Calculated properties

[SCAN] Al2InSb3 (No. 6), V_{Al}^{0} center (site 3 of 4), 24-atom cell, from the pure elements (remark: doubtful: it includes the strain energy of another functional's geometry): energy of formation = 2.55 eV
[PET-OMat-S (machine-learned potential)] Ga3Al3P4As2 (Cm), neutral Al vacancy (next to 3 As and 1 P), 36-atom cell, from the pure elements: energy of formation = 3.86 eV
[r2SCAN+D3(BJ)-ATM] NbMo15 (Pm-3m), neutral Nb-on-Mo antisite (site 2 of 4), 32-atom cell, Mo-rich: energy of formation = 0.01 eV
[hybrid DFT (HSE06)] GaRh8Y3 (No. 8), V_{Rh}^{0} center (site 1 of 4), 36-atom cell, from the pure elements (remark: doubtful: it includes the strain energy of another functional's geometry): energy of formation = 1.34 eV
[hybrid DFT (HSE06)] Mg3Zn4O7 (C2), neutral O interstitial, 28-atom cell, from the pure elements (remark: doubtful: it includes the strain energy of another functional's geometry): energy of formation = 1.79 eV
[BLYP] RuLuNaH6 (No. 216), He_{i}^{0} center, 36-atom cell, from the pure elements (remark: doubtful: it includes the strain energy of another functional's geometry): energy of formation = 1.41 eV
[hybrid DFT (HSE06)] Hg3MgSe2Te2 (No. 35), Te_{Se}^{0} center, 32-atom cell, from the pure elements (remark: doubtful: it includes the strain energy of another functional's geometry): energy of formation = 0.23 eV
[PET-MAD-S 1.6 (machine-learned potential)] V3NbTa2N6 (No. 174), v_{Ta}^{0} center (site 2 of 2), 36-atom cell, from the pure elements: energy of formation = 4.76 eV
[PET-OMat-S (machine-learned potential)] Mn4GaAl3 (Pmmm), neutral Al-on-Mn antisite (next to 6 Al, 2 Ga and 4 Mn), 32-atom cell, from the pure elements: energy of formation = 0.57 eV
[SG4] AlGa7N6P2 (No. 156), Al_{i}^{0} center, 48-atom cell, from the pure elements (remark: doubtful: it includes the strain energy of another functional's geometry): energy of formation = 0.70 eV
[PET-OMat-S (machine-learned potential)] SnGe6Si9 (No. 6), Sn_{Si}^{0} center (site 2 of 9), 32-atom cell, from the pure elements: energy of formation = 0.50 eV
[MACE-MPA-0+D3(BJ) (machine-learned potential)] MgSrS2O8 (No. 148), O_{i}^{0} center, 48-atom cell, from the pure elements: energy of formation = 2.54 eV
[DFT (r2SCAN)] GaInScN3 (No. 5), Sc_{In}^{0} center (site 1 of 2), 36-atom cell, from the pure elements: energy of formation = -4.46 eV
[DFT (PBEsol)] Ni3VSe4 (No. 215), N_{i}^{0} center, 32-atom cell, from the pure elements: energy of formation = 0.88 eV
[BLYP] ZnMnZr2 (No. 123), V_{Mn}^{0} center, 32-atom cell, from the pure elements (remark: doubtful: it includes the strain energy of another functional's geometry): energy of formation = 0.72 eV
[PET-MAD-S 1.6 (machine-learned potential)] Ba4SbS2 (No. 11), Sb_{S}^{0} center, 28-atom cell, from the pure elements: energy of formation = 1.74 eV
[PET-OMat-S (machine-learned potential)] Pd2CaP2 (No. 10), V_{Ca}^{0} center, 30-atom cell, from the pure elements: energy of formation = 2.86 eV
[r2SCAN+D3(BJ)] TiIn2CaO6 (No. 146), In_{Ca}^{0} center, 40-atom cell, from the pure elements: energy of formation = 4.53 eV
[SOGGA] Rh3Ta2 (No. 43), O_{i}^{0} center, 30-atom cell, Rh-rich (remark: doubtful: it includes the strain energy of another functional's geometry): energy of formation = -1.75 eV
[SevenNet-l3i5 (machine-learned potential)] NiPdPtFe (No. 38), Pt_{Ni}^{0} center (site 1 of 2), 32-atom cell, from the pure elements: energy of formation = -0.04 eV
[DFT (PBEsol)] Cd5Zn3S7Te (Cm), neutral S vacancy (site 5 of 5), 32-atom cell, from the pure elements: energy of formation = 2.62 eV
[DFT (PBEsol)] PdFe2 (No. 227), Fe_{Pd}^{0} center, 24-atom cell, Pd-rich: energy of formation = 0.60 eV
[DFT (r2SCAN)] TiZrHf2O8 (No. 111), V_{Hf}^{0} center, 24-atom cell, from the pure elements: energy of formation = 17.83 eV
[DFT (PBEsol)] In3CuAu12 (No. 38), V_{Au}^{0} center (site 5 of 7), 32-atom cell, from the pure elements: energy of formation = 0.28 eV